Simulation summary

r²SCAN run on 3C-SiC (F-43m) containing 1.5×10²¹ cm⁻³ of substitutional N_Si (3.12% of the Si sublattice), periodic array of neutral dopants, at the undoped r2SCAN lattice, a competing form, site symmetry -43m (remark: not checked against measurements) finished: energy referenced to the most stable defect geometry with local symmetry 3m = 0.41 eV, average distance from N to its nearest neighbors = 1.747 angstrom, N off-center displacement = 0.00 angstrom